crystal & space group & case & method & remark & result \\
\hline
ordered AgAlS$_{0.5}$Te$_{0.5}$Se & No. 5 & (001)-plane biaxial strain: +1% & DFT (r2SCAN) & - & ΔE vs. the undeformed cell 1.108 meV per atom; mean in-plane stress (negative in compression) 0.697 GPa \\
C$_2$CdNiO$_6$ & No. 148 & (0001)-plane biaxial strain: +1% & SevenNet-0 (machine-learned potential) & - & ΔE vs. the undeformed cell 1.276 meV per atom; mean in-plane stress (negative in compression) 1.945 GPa \\
CrMo$_2$W & No. 216 & -2.25% (001) biaxial strain, out-of-plane dimension fixed & LAK & - & ΔE vs. the undeformed cell 32.92 meV per atom; mean in-plane stress (negative in compression) -16.13 GPa \\
Ga$_2$Ru & No. 70 & +2.25% (001) biaxial strain, out-of-plane dimension fixed & DFT (PBEsol) & - & ΔE vs. the undeformed cell 14.35 meV per atom; mean in-plane stress (negative in compression) 7.554 GPa \\
BiLi$_2$Rb$_4$Sb & No. 38 & uniaxial [001] strain of +3%, laterally clamped & DFT (r2SCAN) & - & ΔE vs. the undeformed cell 2.522 meV per atom; σ$_{uniaxial}$ (tensile > 0) 0.645 GPa \\
PtSSe & No. 12 & (100)-plane biaxial strain: -1.2% & rVV10 & - & ΔE vs. the undeformed cell 3.415 meV per atom; mean in-plane stress (negative in compression) -2.083 GPa \\
Nb2VRh & P4/mmm & +4.5% biaxial strain in the (001) plane & PET-OMAD-S (machine-learned potential) & - & ΔE vs. the undeformed cell 54.04 meV per atom; mean in-plane stress (negative in compression) 11.46 GPa \\
Cd2Fe3Si & R-3m & +2.4% biaxial strain in the (0001) plane, other dimensions held & mBEEF & doubtful & ΔE vs. the undeformed cell 10.92 meV per atom \\
ordered Ba$_{0.5}$Sr$_{0.5}$Te & No. 123 & +2% [001] uniaxial strain & DFT (PBEsol) & - & ΔE vs. the undeformed cell 3.486 meV per atom; σ$_{uniaxial}$ (tensile > 0) 1.408 GPa \\
zinc aluminate spinel & - & -2.25% [110] uniaxial strain & mBEEF & - & ΔE vs. the undeformed cell 4.699 meV per atom; σ$_{uniaxial}$ (tensile > 0) -6.838 GPa \\
NbPtAl2 & P4/mmm & +1.5% uniaxial strain along [001] & DFT (PBEsol) & doubtful & ΔE vs. the undeformed cell 0.333 meV per atom \\
cadmium metastannate & No. 11 & uniaxial [010] strain of -2.25%, laterally clamped & WC & - & ΔE vs. the undeformed cell 4.786 meV per atom; σ$_{uniaxial}$ (tensile > 0) -4.534 GPa \\
W2Se3Te & P3m1 & +3% biaxial strain in the (0001) plane & r2SCAN+rVV10 & - & ΔE vs. the undeformed cell 25.19 meV per atom; mean in-plane stress (negative in compression) 5.896 GPa \\
In2GaP3 & P3m1 & -1.5% biaxial strain in the (0001) plane & GFN1-xTB (tight binding) & - & ΔE vs. the undeformed cell 4.704 meV per atom; mean in-plane stress (negative in compression) -2.021 GPa \\
CoGaNi$_2$ & No. 123 & -2% [001] uniaxial strain & MACE-MPA-0 (machine-learned potential) & - & ΔE vs. the undeformed cell 1.993 meV per atom; σ$_{uniaxial}$ (tensile > 0) -2.580 GPa \\
In$_2$SSn & No. 122 & +0.75% [110] uniaxial strain & DFT (PBEsol) & - & ΔE vs. the undeformed cell 0.250 meV per atom; σ$_{uniaxial}$ (tensile > 0) 0.352 GPa \\
Sb$_2$Se$_2$Te & No. 160 & uniaxial [1-100] strain of +2.4%, laterally clamped & SevenNet-l3i5+D3(BJ) (machine-learned potential) & - & ΔE vs. the undeformed cell 3.436 meV per atom; σ$_{uniaxial}$ (tensile > 0) 1.594 GPa \\
F$_6$LiRbZn & No. 149 & +0.75% [0001] uniaxial strain & BEEF-vdW & - & ΔE vs. the undeformed cell -0.072 meV per atom; σ$_{uniaxial}$ (tensile > 0) 0.142 GPa \\
zinc telluride & No. 181 & (11-20)-plane biaxial strain: -2.4% & DFT (PBEsol) & - & ΔE vs. the undeformed cell 9.956 meV per atom; mean in-plane stress (negative in compression) -2.596 GPa \\
ordered In$_2$S$_2$Te$_{0.5}$Se$_{0.5}$ & No. 44 & [010], [001] shear strain component = +4.5% & rMS-RPBEl & - & ΔE vs. the undeformed cell 2.809 meV per atom; shearing stress 0.540 GPa \\
In$_3$NaP$_2$Te$_2$ & No. 115 & (001)-plane biaxial strain: -2% & CHGNet 0.3.0+D3(BJ) (machine-learned potential) & - & ΔE vs. the undeformed cell 0.823 meV per atom; mean in-plane stress (negative in compression) -0.190 GPa \\
chalcopyrite zinc tin antimonide & - & (110)-plane biaxial strain: +0.75% & DFT (r2SCAN) & - & ΔE vs. the undeformed cell 1.087 meV per atom; mean in-plane stress (negative in compression) 0.731 GPa \\
ordered In$_{0.25}$Ga$_{0.75}$P$_{0.75}$Sb$_{0.25}$ & No. 156 & (11-20)-plane biaxial strain: +1.6% & HSEsol+SOC & - & ΔE vs. the undeformed cell 6.070 meV per atom; mean in-plane stress (negative in compression) 2.591 GPa \\
I$_4$InK$_3$ & No. 139 & uniaxial [100] strain of +3%, laterally clamped & DFT (r2SCAN) & - & ΔE vs. the undeformed cell 3.483 meV per atom; σ$_{uniaxial}$ (tensile > 0) 0.782 GPa \\